crystal & space group & system & expt. & theory & result \\
\hline
chalcopyrite AlCuSe2 & I-42d & - & density 4.7 g/cm³ (chalcopyrite) & r2SCAN & crystal density 4.77 g/cm³; E_hull (compound itself excluded from the hull) -44 meV atom⁻¹; energy of cohesion 3.89 eV/atom \\
AcCuPb & P63/mmc & - & - & r2SCAN & crystal density 9.77 g/cm³; energy of cohesion 3.91 eV/atom; density of states at the Fermi energy 0.13 per eV per atom \\
Zr(OH)2F2·5H2O & P2/c & - & - & r2SCAN+rVV10 & crystal density 2.35 g/cm³; E_hull (compound itself excluded from the hull) 16 meV atom⁻¹; energy of cohesion 4.12 eV/atom \\
Sc3CS2 & P-3m1 & - & - & r2SCAN & crystal density 3.63 g/cm³; E_hull (compound itself excluded from the hull) 38 meV atom⁻¹; density of states at the Fermi energy 0.28 per eV per atom \\
Br3K & P3121 & - & - & r2SCAN+rVV10 & crystal density 3.16 g/cm³; energy of cohesion 2.34 eV/atom \\
monoclinic NbTe2 & C2/m & - & density 7.62 g/cm³ & vdW-DF3-opt2 & crystal density 7.40 g/cm³; E_hull (compound itself excluded from the hull) -51 meV atom⁻¹; density of states at the Fermi energy 0.40 per eV per atom \\
C2O4Sn & C2/c & - & - & r2SCAN+rVV10 & crystal density 3.68 g/cm³; E_hull (compound itself excluded from the hull) 170 meV atom⁻¹; energy of cohesion 5.59 eV/atom \\
Ni2F5 & Cmmm & - & - & r2SCAN+U & crystal density 3.94 g/cm³; E_hull (compound itself excluded from the hull) 70 meV atom⁻¹; density of states at the Fermi energy 0.13 per eV per atom \\
MgZn(SeCN)4 & P-1 & - & - & r2SCAN & crystal density 3.08 g/cm³; energy of cohesion 4.46 eV/atom \\
BeF4Li2 & P-1 & - & - & r2SCAN+rVV10 & crystal density 2.33 g/cm³; energy of cohesion 4.86 eV/atom \\
Cs4Cu2PdS6 & P-1 & - & - & r2SCAN & crystal density 4.15 g/cm³; E_hull (compound itself excluded from the hull) 59 meV atom⁻¹; energy of cohesion 3.33 eV/atom \\
Hg3O4S3 & Cm & - & - & rev-vdW-DF2 & crystal density 5.80 g/cm³ \\
In2GeI4 & Pbam & - & - & r2SCAN+rVV10 & crystal density 4.98 g/cm³; E_hull (compound itself excluded from the hull) 116 meV atom⁻¹; energy of cohesion 2.55 eV/atom \\
KGeBrCl2 & Pnma & - & - & r2SCAN+rVV10 & crystal density 3.03 g/cm³; energy of cohesion 3.24 eV/atom \\
Cs2LiRhF6 & P-3m1 & - & - & r2SCAN+rVV10 & crystal density 4.90 g/cm³; E_hull (compound itself excluded from the hull) -14 meV atom⁻¹; energy of cohesion 4.13 eV/atom \\
CKO2Ti2 & P-3m1 & - & - & r2SCAN & crystal density 4.29 g/cm³; E_hull (compound itself excluded from the hull) 48 meV atom⁻¹; energy of cohesion 6.03 eV/atom; density of states at the Fermi energy 0.22 per eV per atom \\
BaCuFeO5Tm & P4mm & - & - & r2SCAN & crystal density 7.41 g/cm³; E_hull (compound itself excluded from the hull) -5 meV atom⁻¹ \\
ClRhS & Pmmn & - & - & r2SCAN+rVV10 & crystal density 4.80 g/cm³; E_hull (compound itself excluded from the hull) 17 meV atom⁻¹; energy of cohesion 4.16 eV/atom \\
CsPS4Zn & I-4 & - & - & r2SCAN+rVV10 & crystal density 3.17 g/cm³; energy of cohesion 3.49 eV/atom \\
MgPbPd6 & Fm-3m & - & - & r2SCAN & crystal density 11.24 g/cm³; E_hull (compound itself excluded from the hull) 13 meV atom⁻¹; energy of cohesion 4.02 eV/atom; density of states at the Fermi energy 0.74 per eV per atom \\
NdO4Ta & P21 & spin polarization neglected & - & r2SCAN & crystal density 8.07 g/cm³ \\
Ba2H & P-4m2 & - & - & r2SCAN+rVV10 & crystal density 3.71 g/cm³; E_hull (compound itself excluded from the hull) 49 meV atom⁻¹; energy of cohesion 2.54 eV/atom; density of states at the Fermi energy 0.84 per eV per atom \\
L-FOSb & - & - & - & r2SCAN+D4 & crystal density 5.40 g/cm³; E_hull (compound itself excluded from the hull) -8 meV atom⁻¹ \\
TeSe2O6 & P-3 & - & - & r2SCAN+rVV10 & crystal density 4.63 g/cm³; energy of cohesion 3.56 eV/atom \\